First-principles data

formula	system	functional	remark	result
elementary step CH2NH2* → CHNH2* + H* on β-Mo2N(001) (Mo/N termination)	-	optB88-vdW//rev-vdW-DF2	not checked against measurements; the program warned about an electronic state	reaction energy with each species adsorbed separately 0.18 eV
aqueous cleavage of the Si-H bond of Si(OSiH3)3-H (a cluster model of silicon's native oxide) by acid hydrolysis with H3O⁺	3 added explicit waters, c(etchant) = 1 mol/L, along the associative path	LC-ωPBE-D3(BJ)/SMD//B3LYP-D4	this method missed its lab check; probably too high, as the hydronium must stay beside the bond	Gibbs free energy of the reactant complex relative to the separated reactants at 25 °C 40.9 kJ/mol; G(TS1) − G(separated reactants) for Si–O formation at 25 °C 100.0 kJ/mol; free energy ΔG of the reaction intermediate referenced to infinitely separated reactants (adduct, 25 °C) 96.1 kJ/mol; ΔG(TS2) vs. separated reactants (Si-H breaks, 2 H transfers, 25 °C) 140.8 kJ/mol; ΔGPC relative to isolated reactants (T = 25 °C) -36.1 kJ/mol